Q: What does DFT-PBEsol give for tetragonal TiPS (P4/nmm, No. 129)?
A: The phonon resistivity ρ$_{ph}$ perpendicular to c at T = 300 K is 33.39 micro-ohm cm, the c-axis resistivity due to electron-phonon scattering at 300 K is 140.3 micro-ohm cm, the EPC constant λ is 0.697 and the mean free path of electrons at 300 K is 3.095 nm.

Task: estimate the DFT (r2SCAN) result for tetragonal ZrZn$_2$Sb (I$\bar{4}$m2, No. 119).
Answer: phonon resistivity ρ$_{ph}$ perpendicular to c at T = 300 K 23.73 micro-ohm cm, c-axis resistivity due to electron-phonon scattering at 300 K 39.98 micro-ohm cm, EPC constant λ 0.389 and mean free path of electrons at 300 K 6.862 nm

Task: estimate the DFT-PBEsol result for hexagonal BaSr (P$\bar{6}$m2, No. 187) (remark: doubtful).
Answer: phonon resistivity ρ$_{ph}$ perpendicular to c at T = 300 K 89.04 micro-ohm cm, c-axis resistivity due to electron-phonon scattering at 300 K 81.28 micro-ohm cm, EPC constant λ 0.457 and mean free path of electrons at 300 K 4.692 nm

Task: estimate the DFT (r2SCAN) result for hexagonal Zr$_3$IrRhNiAl$_3$ (P$\bar{6}$, No. 174).
Answer: phonon resistivity ρ$_{ph}$ perpendicular to c at T = 300 K 158.6 micro-ohm cm, c-axis resistivity due to electron-phonon scattering at 300 K 18.18 micro-ohm cm, EPC constant λ 0.455 and mean free path of electrons at 300 K 4.725 nm